monoclinic HfO2 (-111) surface after fluorination (18.3 × 10¹⁴ F atoms/cm²), surface Hf atom (bonded to 4 F and 4 O; 2.3 Å below the adsorbate-free surface's top heavy atom) beside intact adsorbed N2H4, surface coverage 0.76 nm⁻² by r²SCAN ΔSCF on r²SCAN+rVV10 geometries (remark: its lab check passed, but had no case like this; the surface is metastable, as it has a lower form; its calibration, in a metal, may not carry over; a bond of the surface opens; less sure for a transition metal in a compound) => Hf 4f7/2 core ionization energy (relative to the vacuum level of the surface with no adsorbate, calibrated using one experimental peak) 24.75 eV